Simulation summary

We ran PBEsol ΔSCF on r²SCAN+rVV10 geometries on a Si atom (in I3Si; bonded to 3 I, and to N of the surface) of the adsorbed product of the step N-H* + SiI4 → N-SiI3* + HI on β-Si3N4(0001) termination carrying 6.0 NH2 + 6.0 NH per nm² (adsorbed at a surface density of 0.67 × 10¹⁴ per cm²) (remark: its lab check passed, but had no case like this; the product may have lower forms) and found that its Si 2p3/2 core-level binding energy (CLBE, from the surface's pre-adsorption vacuum level, aligned to one measured peak) is 106.51 eV and its binding energy offset of the silicon 2p3/2 photoemission peak from the substrate's own peak is 1.96 eV.
We ran RPBE ΔSCF on r²SCAN+rVV10 geometries on a surface Si atom (bonded to 3 Ni and Si, and to Si of the adsorbate; 0.5 Å above the adsorbate-free surface's top heavy atom) beside intact adsorbed SiH2 on clean NiSi(010) surface (indexed in Pnma with b as the shortest axis) (adsorbed at a surface density of 0.89 × 10¹⁴ per cm²) (remark: its lab check passed, but had no case like this; the thin slab distorts; the surface is metastable, as it has a lower form; at best metastable, as a reacted form is lower; a bond of the surface opens) and found that its Si 2p3/2 core-level binding energy relative to E_F (calibrated against one experimental peak) is 99.22 eV and its binding energy offset of the silicon 2p3/2 photoemission peak from the substrate's own peak is -0.45 eV.
When a surface Si atom (bonded to O and 2 Si, and to F of the adsorbate; 0.7 Å below the adsorbate-free surface's top heavy atom) beside reacted SF4 (split into F2S (with no bond to the surface) and 2 × F (on Si)) on Si(100)-(2×1), with one OH and one H on each dimer, and every OH on the same side of the row (coverage 0.85 per nm²) is calculated with HSE06 ΔSCF on r²SCAN+rVV10 geometries (remark: its lab check passed, but had no case like this; the surface is metastable, as it has a lower form; other products may be lower), the Si 2p3/2 core-level binding energy (CLBE, from the surface's pre-adsorption vacuum level, aligned to one measured peak) is 105.71 eV and the binding energy offset of the silicon 2p3/2 photoemission peak from the substrate's own peak is 2.02 eV.